DFT results

We ran r²SCAN on a sheet of Br₆SrTh and found that its E_vac − E_CBM is 4.12 eV.
We ran HISS on a CaPd₂Sb(1 1 0) slab (Pnma) (7.8 Å film) and found that its DOS within ~0.2 eV of EF is 0.472 states/eV per atom.
When Bi replacing Sb (11-fold site) in Ru₃Sb₂Ti₂ (R3m) (1 in 14) is calculated with B3LYP, the calculated maximum bandgap in the neighbourhood of the Fermi energy is 1.489 eV and the calculated HOMO-LUMO gap is 1.489 eV.
When a Ba₃Ga₂Ge₂(0 1 0) slab (Immm) (10.0 Å film) is calculated with GGA-PBEsol, the E_surf is 0.79 J m⁻².
We ran PET-OMAD-S (machine-learned potential) on a Mo₂TaW₂(0001) slab (R3̄m) (9.1 Å film) and found that its E_surf is 3.13 J m⁻².
We ran r²SCAN on a CoS₄Zr₂(0 1 0) slab (Cm) (8.9 Å film) and found that its maximum local spin moment is 1.886 μB.
We ran SevenNet-0 (machine-learned potential) on N substituting for O (14-fold site) in Ba3GaO5 (I4/mcm) (1 in 20) and found that its energy of substitution is 4.64 eV.
When P₃Tc₂ (C2/m) is calculated with r²SCAN, the cell volume per atom is 14.3 Å³/atom.
We ran PET-OMat-S (machine-learned potential) on Co₄Fe₃Ge₂ (P3̄m1) (remark: without LO-TO splitting) and found that its highest-frequency Γ mode without LO–TO splitting is 250 cm^-1.
When Fe₄Pd₄Rh (I4/mmm) is calculated with r²SCAN, the DOS within ~0.2 eV of EF is 0.639 states/eV per atom, the spin polarisation of the electronic states near the Fermi level is -53.50 % and the maximum local spin moment is 3.332 μB.
When Cs2K2CdP2 (R-3m) is calculated with WC, the me* is 0.31 m0.
When Si replacing As in AsGa₆P₄Sb (Pm) (1 in 4) is calculated with r2SCAN+D4, the energy of substitution is 1.26 eV.